Calculated properties

With r2SCAN meta-GGA, we obtain for the (110) surface of VFe2Pt2 [C2/m] (9.5 Å film) (remark: doubtful) a work function of 4.73 eV.
With r2SCAN meta-GGA, we obtain for tetragonal SnRh4Sc5 [P4/mmm] an a-axis lattice constant of 3.171 angstrom and a cell parameter along the c axis of 17.73 angstrom.
Calculations on the (110) facet of monoclinic BiSnIn3 [C2/m] (8.3 Å thick film) with DFT (PBEsol) yield an average nearest-neighbor distance of 3.049 angstrom, a slab thickness between the outermost nuclei of 6.627 angstrom and a shortest interatomic distance of 2.945 angstrom.
With MACE-MPA-0 (machine-learned potential), we obtain for a neutral vacancy on the Sr sublattice in hexagonal CaSrNI [P-6m2] (32 atoms per supercell, pure elements as reference) a ΔE_f of 2.16 eV.
With MS0, we obtain for the (110) facet of orthorhombic HfAs [Cmcm] (10.0 Å thick film) a work function of 4.38 eV.
Calculations on a neutral Ni vacancy (site 1 of 2) in Ti6Ni7Al16 [Fm-3m] (29-atom cell) with DFT-LDA yield a density of states within about 0.4 eV of the Fermi energy of 0.498 states/eV per atom.
Calculations on orthorhombic Al2Au2U [Cmme] with r2SCAN meta-GGA (remark: not the ground state) yield a total magnetic moment per atom of 0.60 μB/atom.
With HSE06 hybrid DFT, we obtain for S at the P position (4-fold site) in tetragonal Rh4SrP3 [P4/mmm] (1 out of 12) a substitution energy E_sub of 0.48 eV.
Calculations on an atomically thin sheet of monoclinic Pt2MnSe6 [C2/m] (number of layers: 1) with r2SCAN meta-GGA yield an IP of 5.64 eV.
With DFT (PBEsol), we obtain for monoclinic In2Au4MgCa [C2/m] a V/N of 19.6 Å^3/atom.
Calculations on In at the Sn position (next to 3 Pd and 3 Rh) in trigonal Sn2PdRh3La2 [P3m1] (1 out of 8) with LAK (remark: doubtful: it includes the strain energy of another functional's geometry) yield a substitution energy E_sub of 0.21 eV.
Calculations on the (100) facet of tetragonal CaB2C2 [I4/mcm] (5.3 Å thick film) with HSE06 hybrid DFT yield an average nearest-neighbor distance of 1.647 angstrom, a slab thickness between the outermost nuclei of 4.245 angstrom and a shortest interatomic distance of 1.408 angstrom.
Calculations on orthorhombic MoTa [Pmmm] with DFT-LDA yield a density of states within about 0.2 eV of the Fermi energy of 0.625 states/eV per atom.
With rVV10, we obtain for triclinic Mo3NbSe6Te2 [P1] (remark: doubtful: it relaxed to a cell whose proportions differ from the given one's by over 8%) a density of states within about 0.4 eV of the Fermi energy of 0.350 states/eV per atom.
Calculations on Mn substituting for Cr in CrAl3 [I4/mmm] (1 in 8) with r2SCAN+rVV10 yield a substitution energy E_sub of -0.40 eV.
Calculations on neutral Fe on the Cl site (1-fold site) in orthorhombic iron(IV) chloride [Cmmm] (cell size N_atoms = 30) with r2SCAN+rVV10 (remark: doubtful: the moment doesn't fit the electron count, so bands are partly filled on this k-mesh) yield a net magnetic moment of the simulation cell (spin only) of 5.667 μB and a maximum local spin moment of 3.860 μB.
Calculations on the (110) surface of TaRh2Al [P4/mmm] (4.1 Å film) with HSE06 hybrid DFT (remark: doubtful) yield a work function of 4.42 eV.
Calculations on a neutral Si-on-C antisite in Sn2Si5C [Pm] (32-atom cell) with DFT (PBEsol) yield a density of states within about 0.4 eV of the Fermi energy of 0.269 states/eV per atom.
Calculations on the (001) facet of monoclinic Sn2Au2Pd [C2/c] (6.6 Å thick film) with HSE06 hybrid DFT yield a work function of 4.24 eV.
Calculations on a neutral vacancy on the Ce sublattice in hexagonal Al3Ni2Ce [P6/mmm] (36 atoms per supercell, pure elements as reference) with SevenNet-l3i5 (machine-learned potential) yield a ΔE_f of 3.86 eV.
With HSE12s, we obtain for the (100) facet of orthorhombic Sn2NiMg [Cmmm] (6.9 Å thick film) a work function of 4.33 eV.
With HSE06 hybrid DFT, we obtain for the (11-20) facet of trigonal CuNb2CS2 [P3m1] (8.3 Å thick film) a density of states within about 0.2 eV of the Fermi energy of 0.231 states/eV per atom.
Calculations on the (110) facet of cubic Zn2IrTi [F-43m] (12.9 Å thick film) with PBEsol+SOC (remark: doubtful: the cells may differ in a second way, such as a distortion that only some of them made, so their differences needn't come from the stated change) yield a density of states within about 0.2 eV of the Fermi energy of 0.667 states/eV per atom.
Calculations on Ra2IBr7 [P1] with r2SCAN meta-GGA yield a formation energy of -1.64 eV per atom.